Simulation summary

HSE06 predicts that FeGa$_{2}$Cl$_{8}$ in C2/c has a calculated direct band gap of 3.90 eV.